DFT results

AlN, Al$_{\mathrm{N}}$, total magnetic moment 2 μB for q = +2 and 3 μB for q = +1 by r²SCAN (remark: this method missed its lab check) => trap level E$_t$ − E$_v$ (+2/+1) 2.19 eV, trap depth E$_c$ − E$_t$ (+2/+1) 2.72 eV